DFT results

Crystal	Case	Theory	Remark	Intensity-weighted harmonic frequency ΣI_iω_i/ΣI_i [cm⁻¹]
α-cristobalite SiO₂(101) slab bearing 4.9 single silanols (≡Si-OH) per square nanometer of surface	band of the Si-O stretch of OH bonded to Si (mixed with the motion of the slab's own bonds; bend of OH bonded to Si; the higher in wavenumber of 2 such; 3 modes per cell) at the reacting site after the step La-O-H* + HfCl4 → La-O-HfCl3* + HCl (earlier: LaCp3 binds at O-H and loses Cp as CpH, then H2O replaces the grafted group's Cp with OH, releasing CpH (twice)), 1.6 nm² surface cell	rev-vdW-DF2	such values missed their lab check in r2SCAN+rVV10; the product may have lower forms	943